First-principles data

With rVV10, we obtain for CO2 (carbon dioxide) [R-3m, rhombohedral] (under an applied pressure of 6 GPa) a lowest optical phonon at the zone centre (negative if imaginary) of 243.5 cm⁻¹.

With r2SCAN, we obtain for Ti2NbCoIr2Al6 [Amm2, orthorhombic] a density of states within about 0.4 eV of the Fermi level of 0.471 states/eV per atom, a highest zone-centre vibration of the computed cell of 387.6 cm⁻¹ and an energy of mixing from Ti3CoIr2Al6 and Nb3CoIr2Al6 in the Cmmm structure of -12.34 meV/atom.

Calculations on Te3SeO8 [Ama2] with HSE06+D3(BJ) (remark: doubtful: the cell and its end members may not have kept one structure) yield an energy of mixing from SeO2 and TeO2 in the P42/mbc structure of -1.199 meV/atom.

With r2SCAN, we obtain for AuCd-type NbPt a formation energy of -0.7 eV per atom.

With HISS, we obtain for SrLaZn2Ga2 intermetallic [P-3m1, trigonal] a density of states within about 0.2 eV of the Fermi level of 0.409 states/eV per atom.

Calculations on In3Ga2P3Sb2 [R3m] (+2% uniaxial strain along [1-100]) with r2SCAN yield an energy relative to the unstrained cell of 2.676 meV/atom and a uniaxial stress, positive in tension of 1.583 GPa.

With rVV10, we obtain for ZrHfS3Te [P3m1] a lowest optical phonon at the zone centre (negative if imaginary) of 17.97 cm⁻¹.

With PET-OMAD-S (machine-learned potential), we obtain for LaInSi2 (lanthanum indium silicide) [P-3m1, trigonal] a lowest optical phonon at the zone centre (negative if imaginary) of 53.65 cm⁻¹.

With LDA, we obtain for Cs2BiOF5 [I4mm, tetragonal] a volume of 21 Å³ per atom.

With PET-MAD-S 1.6 (machine-learned potential), we obtain for MgHfPdIn [F-43m] (remark: without LO-TO splitting) a highest zone-center phonon frequency of 260 cm⁻¹.

With HISS, we obtain for ordered In0.8Al0.2N [R3m, rhombohedral] (uniaxially strained by -1.5% along [1-100]) a volume of 14 Å³ per atom.

With PBEsol, we obtain for CaBi2ZrO6 (calcium bismuth zirconium oxide) [R3, rhombohedral] (under an applied pressure of 6 GPa) a lowest optical phonon at the zone centre (negative if imaginary) of 92.93 cm⁻¹, a mean electronic relative permittivity of 5.940, a long-wavelength refractive index (mean over directions) of 2.437 and a birefringence (extraordinary less ordinary index) of -0.092.